Formula; Symmetry; Case; Theory; Remark; Result
amorphous In2O3; -; reaction In-O + H2 → In-H + H-O of one molecule with one In-O bond, at one 2.23 Å bond picked as typical, with the attacked In bonded to 6 O, and the leaving O to 4 In at angles of 101°, 103° and 114° to the bond, in the product; r2SCAN+rVV10; "a learned potential made the glass; other bonds change too; reducing the cations instead may be far more favourable"; "partial charge of the attacked indium from Bader analysis 1.81 e; Bader charge on the leaving O atom -1.26 e; Bader charge of the molecule-derived attacking H -0.37 e; Bader charge q(H) of the transferred atom 0.56 e"
TiCl* to Ti* + Cl* step over Al-terminated Al3Ti(110) pre-covered by Al(CH3) at 5.7 per nm²; -; 1.4 nm² cell; optB88-vdW//rev-vdW-DF2; "this method puts whole depositions too far uphill; the layer rearranges into a lower form than its reference; an adsorbed state may be short-lived; the layer has a lower arrangement that the search missed; the search may have missed a lower arrangement of the layer"; reaction energy E_rxn, non-interacting separate adsorbates 0.41 eV
product complex of the gas-phase protolysis Rh(MeCp)(chd) + CH3OH → Rh(CH3O)(chd) + MeCpH; -; "singlet; MeCpH: 1-methylcyclopentadiene, chd: 1,3-cyclohexadiene"; ωB97X-D3(BJ); -; "distance between the H and C atoms that become bonded in the reaction 1.10 Å; H-C Mayer bond order (bond formed by the reaction) 0.92"
dissociation of Al(CH3)2Cl* into Al(CH3)2* and Cl* on the Al-terminated θ-CuAl2(001) surface precovered with 6.8 I atoms/nm²; -; 1.46 nm² cell; rev-vdW-DF2; "this method missed its lab check on clean surfaces' barriers; the saddle has no imaginary mode on a rigid slab; the surface itself rearranges; it binds differently on the clean surface"; ΔETS relative to the clean surface (gas-phase reference for both) 1.06 eV
bare Ir(111); -; "surface Ir atom (bonded to 9 Ir, and to Cl of the adsorbate; 0.1 Å above the adsorbate-free surface's top heavy atom; one of 2 alike) beside intact adsorbed WOCl4, coverage 0.98 per nm²"; r2SCAN ΔSCF on r2SCAN+rVV10 geometries; "its lab check passed, but had no case like this; partly dissociated, with a bond stretched by over 18%; at best metastable, as a reacted form is lower"; "Ir 4f7/2 BE (vs. EF, one-point calibration to experiment) 60.60 eV; Ir 4f7/2 relative binding energy (substrate line set to zero) -0.21 eV; Ir 4f7/2 initial-state shift vs. the substrate line -0.26 eV; Ir 4f7/2 core-level shift from the substrate line (final-state part only) 0.05 eV"
B-Ta2O5; C2/c; La on Ta's site; HSE06 hybrid DFT; a further charge may be stable; most positive stable charge 2 e
molybdenum substituted for nickel at the (011) twin boundary in MnP-structured NiSi; -; 3.01 solute atoms per nm²; PBEsol + Landauer transport; "the same calculation in r2SCAN missed its lab check on pure metals' clean boundaries; may not be converged"; "change in specific resistance relative to the clean grain boundary 0.55 fΩ m²; area-specific resistance 2.33 fΩ m²; average probability of electron reflection 57.0 %; Landauer conductance per unit area 0.2450 ×10¹⁵ S/m²"
single adatom of Ru at a step of type A (square microfacet) on Ru(0001), its edge row having Co in every third site; -; -; transition-state theory on PBEsol; "the same calculation in r2SCAN+rVV10 missed its lab check on barriers; functionals disagree on its spin; the added element's arrangement is assumed"; "hop-over (roll-over) step-descent rate per path at 25 °C 3e-05 s⁻¹; hop-over (roll-over) step-descent rate per path at 100 °C 0.078 s⁻¹; hop-over (roll-over) step-descent rate per path at 250 °C 620 s⁻¹; hop-over (roll-over) step-descent rate per path at 400 °C 90000 s⁻¹"
a-HfO2 on monolayer MoS2; -; "Mo atom (bonded to 5 S at 2.36 to 2.38 Å; 2.4 Å from the defect's centre; 3.0 Å into the monolayer MoS2 from the other interface) at an S vacancy (charge +1; spin moment 1 μB; 1.5 Å into the monolayer MoS2 from the interface) in a stack"; HSE06 on HSE06+D3(BJ) geometries; one small model of the interface; ground-state intrinsic atomic orbital charge q_IAO of Mo 0.40 e
SiH3Cl adsorbate on a Sc/Si-terminated ScSi(010) slab (bulk axes c < a < b); -; -; r2SCAN+rVV10//rev-vdW-DF2; "the same calculation in rev-vdW-DF2 missed its lab check on binding energies; some starts fell apart, so it may be short-lived"; "ΔG of adsorption at 200 °C and a pressure of 10 Pa, harmonic adsorbate model -0.18 eV; ΔG of adsorption at 300 °C and a pressure of 10 Pa, harmonic adsorbate model 0.07 eV; ΔG of adsorption at 400 °C and a pressure of 10 Pa, harmonic adsorbate model 0.32 eV"
the reaction CH3CH2OH* → CH3CHOH* + H* on Rh(111) precovered with 1.9 (MeCp) per nm²; -; 1.57 nm² cell; harmonic transition-state theory on optB88-vdW//rev-vdW-DF2; the same calculation in rev-vdW-DF2 missed its lab check on clean surfaces' barriers; "log10 of the forward rate constant in s⁻¹ at 200 °C 6.5; log10 of the forward rate constant in s⁻¹ at 300 °C 7.6; log10 of the forward rate constant in s⁻¹ at 400 °C 8.5; log10 of the site-normalized backward rate constant in s⁻¹ at unit coverages, 300 °C 7.3"
monoclinic HfO2; P21/c; Al on Hf's site next to interstitial Cu, charge +1, spin 1/2, about C1 symmetry, nucleus: O with 1 Cu at 1.90 Å, 1 Al at 2.13 Å and 2 Hf at 2.18 to 2.25 Å, 1.9 Å from the atom with the most spin; HSE06 hybrid DFT; -; "isotropic ¹⁷O hyperfine constant A_iso -32.1 MHz; anisotropic ¹⁷O hyperfine coupling constant b (A∥ = a + 2b) -17.1 MHz; ¹⁷O nuclear quadrupole coupling e²Qq/h -3.19 MHz; asymmetry of the EFG tensor 0.73; net unpaired spin inside the atomic Voronoi polyhedron 0.094 electrons; s-projected spin magnetization within the atom's PAW sphere 0.004 electrons"